Simulation summary

Task: estimate the DFT (PBE) result for Al1 As2 B3 P2 (R3m, #160).
Answer: volume per atom 14.8 Å^3/atom